beta-indium monoselenide, C incorporated on the Se sublattice (C_{Se}), 1 in 16
functional: rVV10
substitution energy: 4.55 eV

(001) Zr3NbN3 surface (space group #63), 4.6 Å film
functional: r2SCAN meta-GGA
mean distance to the nearest neighbour: 2.196 Å
distance between the film's outermost nuclei: 2.482 Å
shortest distance between two atoms: 2.164 Å

LiSr2Fe2N3 (space group #15)
functional: r2SCAN+rVV10
largest spin moment on one atom: 2.664 μB

RaHfO3 (space group #221), neutral Ra monovacancy (V_{Ra}), 35-atom cell
functional: DFT (PBEsol)
calculated widest gap near the Fermi level: 3.715 eV
calculated gap between filled and empty levels: 0.000 eV

BaTl2Cr2O8 (space group #166), neutral Tl monovacancy (V_{Tl}), 26-atom cell
functional: LDA+U
calculated widest gap near the Fermi level: 2.569 eV
calculated gap between filled and empty levels: 0.000 eV

(11-20) Ga3Al2PSb4 surface (space group #160), 4.2 Å film
functional: DFT (PBEsol)
ionization potential: 5.12 eV

Ti2NbSb, slab cut parallel to the (110) plane, about 10 Å thick (on the ordered crystal's own axes), with As for the outermost Sb
functional: HSEsol
density of states within about 0.2 eV of the Fermi level: 0.614 states/eV per atom

rock-salt cadmium sulfide (space group #225), vanadium incorporated on the Cd sublattice, 3.7% V
functional: r2SCAN meta-GGA
lattice constant a: 5.443 Å
mean distance from the doped site to its 6 nearest neighbours: 2.603 Å
change in volume per atom: -0.591 %

calcium iridate (space group #182), Cr incorporated on the Ir sublattice (Cr_{Ir}), 1 in 6
functional: AM05
density of states within about 0.4 eV of the Fermi level: 0.419 states/eV per atom
spin polarisation near the Fermi level: -23.49 %
net spin moment of the cell: 0.599 μB
largest spin moment on one atom: 1.603 μB

(101) Nb3Pd2 surface (space group #139), 8.3 Å film
functional: DFT (PBEsol)
work function: 4.34 eV

Ag3Sn (space group #139), neutral Sn monovacancy (V_{Sn}), 32-atom cell, Ag-rich
functional: BEEF-vdW
remark: doubtful: it includes the strain energy of another functional's geometry
defect formation energy: 0.46 eV

L10 CoPt (space group #123), Y incorporated on the Pt sublattice (Y_{Pt}), 1 in 16
functional: MACE-MPA-0 (machine-learned potential)
substitution energy: 0.15 eV

Sc2SiGeO7 (space group Imma)
functional: rigid-ion Morse (force field)
volume: 10.1 Å³ per atom

TaV2SnS8 (space group #10)
functional: r2SCAN+D3(BJ)
volume: 19.9 Å³ per atom

SrLiCuO2 (space group P-4m2)
functional: DFT (PBEsol)
energy of formation: -1.74 eV per atom

YPtSn (space group #189)
functional: r2SCAN meta-GGA
volume: 21.6 Å³ per atom

Ag3Te (space group Pm-3m), (111) surface, 9.8 Å film
functional: MS-PBEl
remark: doubtful: it includes the strain energy of another functional's geometry
surface energy: 0.42 J/m²

(110) CrMn2Ga surface (space group #123), 4.0 Å film
functional: r2SCAN meta-GGA
work function: 4.37 eV

(110) VNi surface (space group #123), 5.3 Å film
functional: DFT (PBEsol)
density of states within about 0.2 eV of the Fermi level: 1.086 states/eV per atom

(11-20) Ga5N2PAs2 surface (space group #160), 3.6 Å film
functional: HSEsol
remark: doubtful: it includes the strain energy of another functional's geometry
surface energy: 0.27 J/m²

Zr5TaGe4 (space group P4/m), neutral Ge interstitial, 30-atom cell, from the pure elements
functional: r2SCAN meta-GGA
defect formation energy: 0.33 eV

Ca2AuO2Br (space group R-3m), (11-20) surface, 9.4 Å film
functional: HISS+SOC
calculated band gap: 3.66 eV

FePt2Ni (space group #123), Cd incorporated on the Fe sublattice (Cd_{Fe}), 1 in 8
functional: HSE03
density of states within about 0.4 eV of the Fermi level: 0.293 states/eV per atom
spin polarisation near the Fermi level: -31.04 %
net spin moment of the cell: 39.17 μB
largest spin moment on one atom: 3.720 μB

(010) MgMnBi2S4Cl2 surface (space group #12), 7.7 Å film
functional: N12-SX
remark: not the ground state
electron affinity: 3.55 eV